Computed values

Crystal & Symmetry & observed & Functional & Remark & Result \\
\hline
trigonal Pb3SSeTe & P3m1 & - & GGA-PBEsol & - & density 8.210 g/cm³; mean distance to the nearest neighbour 3.036 Å; lattice constant a 4.346 Å; lattice constant c 10.63 Å; mean distance from the Pb site to its first shell of neighbours 3.052 Å \\
C15 CaAl2 & Fd-3m & density 2.405 g/cm³ (X-ray density), a = 8.02 Å (C15 Laves) & GGA-PBEsol & - & density 2.487 g/cm³; mean distance to the nearest neighbour 2.972 Å; lattice constant a 7.949 Å; mean distance from the Ca site to its 16 nearest neighbours 3.332 Å \\
SbNbO4 & P-1 & SbNbO4 (stibiocolumbite, Pna21): density 5.68 g/cm³ (calculated from unit cell, X-ray) & r²SCAN & - & density 5.502 g/cm³; mean distance to the nearest neighbour 1.915 Å; lattice constant a 5.384 Å; lattice constant b 7.616 Å; lattice constant c 8.365 Å; mean distance from the Sb site to its 3 nearest neighbours 2.049 Å \\
ordered ZnS$_{0.5}$Te$_{0.5}$ & R3m, #160 & - & GGA-PBEsol & - & density 5.135 g/cm³; mean distance to the nearest neighbour 2.400 Å; lattice constant a 4.047 Å; lattice constant c 19.86 Å; mean distance from the Zn site to its 4 nearest neighbours 2.485 Å \\
La$_2$CoTi$_3$O$_{10}$ & I-4m2, #119 & - & GGA-PBEsol & - & density 5.522 g/cm³; mean distance to the nearest neighbour 1.973 Å; lattice constant a 3.788 Å; lattice constant c 26.84 Å; mean distance from the Co site to its 4 nearest neighbours 2.010 Å \\
Ti$_3$Si$_3$N$_8$ & R-3m, #166 & - & GGA-PBE & - & density 4.119 g/cm³; mean distance to the nearest neighbour 1.918 Å; lattice constant a 5.716 Å; lattice constant c 14.53 Å; mean distance from the Ti site to its first shell of neighbours 1.984 Å \\
anatase-type iridium oxide & - & IrO2 (tetragonal, P42/mnm): density 11.66 g/cm³ & r²SCAN & - & density 10.13 g/cm³; mean distance to the nearest neighbour 1.988 Å; lattice constant a 3.903 Å; lattice constant c 9.655 Å; shortest distance from Ir to another atom 1.988 Å \\
ordered Ba$_{0.5}$Ca$_{0.5}$CO$_3$ & R-3m, #166 & Ba0.5Ca0.5CO3 (barytocalcite, P21/m): density 3.66 g/cm³ (measured specific gravity, natural mineral) & GGA-PBEsol & - & density 3.561 g/cm³; mean distance to the nearest neighbour 1.560 Å; lattice constant a 5.208 Å; lattice constant c 17.71 Å; mean distance from the Ca site to its 6 nearest neighbours 2.280 Å \\
RbAgI$_2$ & P-3m1, #164 & - & GGA-PBEsol & - & density 5.237 g/cm³; mean distance to the nearest neighbour 3.176 Å; lattice constant a 4.523 Å; lattice constant c 8.003 Å; mean distance from the I site to its 3 nearest neighbours 3.044 Å \\
LaY$_4$As$_5$ & R-3m, #166 & - & GGA-PBE & - & density 5.619 g/cm³; mean distance to the nearest neighbour 2.940 Å; lattice constant a 4.172 Å; lattice constant c 51.12 Å; mean distance from the As site to its 6 nearest neighbours 2.951 Å \\
Au$_4$Co$_5$Sn$_3$ & P3m1, #156 & - & GGA-PBEsol & - & density 12.84 g/cm³; mean distance to the nearest neighbour 2.535 Å; lattice constant a 4.286 Å; lattice constant c 11.70 Å; mean distance from the Co site to its 14 nearest neighbours 2.943 Å \\
Y$_3$InS$_3$Se$_3$ & R3m, #160 & - & PBE+D3(BJ) & - & density 4.652 g/cm³; mean distance to the nearest neighbour 2.709 Å; lattice constant a 4.007 Å; lattice constant c 55.05 Å; mean distance from the Y site to its 6 nearest neighbours 2.803 Å \\
Pb2SeTe & R-3m & - & r²SCAN & - & density 8.035 g/cm³; mean distance to the nearest neighbour 3.145 Å; lattice constant a 4.495 Å; lattice constant c 22.00 Å; mean distance from the Pb site to its 6 nearest neighbours 3.179 Å \\
NiPSe3 & R-3 & - & rev-vdW-DF2 & not the ground state & density 5.266 g/cm³; mean distance to the nearest neighbour 2.306 Å; lattice constant a 6.156 Å; lattice constant c 18.83 Å; mean distance from the Ni site to its 6 nearest neighbours 2.492 Å \\
Hf$_2$TiNbO$_8$ & P2, #3 & - & GGA-PBEsol & - & density 6.657 g/cm³; mean distance to the nearest neighbour 1.993 Å; lattice constant a 5.556 Å; lattice constant b 5.557 Å; lattice constant c 5.758 Å; β of the conventional cell 118.6 ° \\
In4Al2B2Sb3As5 & C2 & - & r²SCAN & - & density 5.284 g/cm³; mean distance to the nearest neighbour 2.380 Å; lattice constant a 8.163 Å; lattice constant b 11.93 Å; lattice constant c 8.228 Å; β of the conventional cell 90.18 ° \\